First-principles data

(2×1)-reconstructed silicon (100) surface with one fluorine atom bonded to each dimer atom, one impact of a neutral 50 eV Ar atom, incident 75° off normal, on a line 0.63 Å from F 1.5 Å above the top and 1.83 Å from F 1.5 Å above the top, slab at 0 K, depth measured down from the highest host atom, negative above it
functional: r2SCAN molecular dynamics
remark: one trajectory, not a mean
depth of the projectile (at 0.8 fs): -4.70 Å
depth of the projectile (at 5 fs): -4.53 Å
depth of the projectile (at 9.2 fs): -4.37 Å
depth of the projectile (at 13.4 fs): -4.20 Å
depth of the projectile (at 17.6 fs): -4.03 Å
depth of the projectile (at 21.7 fs): -3.86 Å

reconstructed β-Si$_3$N$_4$(0001) without any termination, one impact of a neutral 35 eV Ar atom, θ$_{in}$ = 0°, aimed 0.1 Å from the topmost atom, here N, along a line 0.10 Å from N in the top level and 1.47 Å from Si 0.6 Å below the top level, surface at 0 K, depth below the host's top atom, negative if above
functional: r2SCAN molecular dynamics
remark: the slab is thin for this impact; one trajectory, not a mean
depth of the projectile (at 1 fs): -3.37 Å
depth of the projectile (at 6 fs): -2.72 Å
depth of the projectile (at 11 fs): -2.08 Å
depth of the projectile (at 16.1 fs): -1.47 Å
depth of the projectile (at 17.2 fs): -1.35 Å
depth of the projectile (at 23.2 fs): -0.80 Å

α-cristobalite SiO$_2$(101) slab with 4.9 OCH$_3$ per nm² on its surface, one impact of a neutral 25 eV Ar atom, 0° incidence, line of flight 2.00 Å from a H atom sitting 1.9 Å above the top and 1.51 Å from another H atom sitting 0.6 Å above the top, T$_{slab}$ = 0 K, depths below the topmost host atom (negative above)
functional: r2SCAN molecular dynamics
remark: one trajectory, not a mean
depth of the projectile (at 1.2 fs): -4.08 Å
depth of the projectile (at 7.1 fs): -3.43 Å
depth of the projectile (at 13 fs): -2.78 Å
depth of the projectile (at 19 fs): -2.14 Å
depth of the projectile (at 25 fs): -1.50 Å
depth of the projectile (at 31.1 fs): -0.86 Å